Calculated properties

PBEsol predicts that carbon-site nitrogen in LiC (Immm) (1 in 16) has a lattice constant a of 3.526 Å, a lattice constant b of 4.789 Å, a lattice constant c of 5.320 Å, a mean distance from the doped site to its nearest neighbour of 1.216 Å and a change in volume per atom of -1.441 %.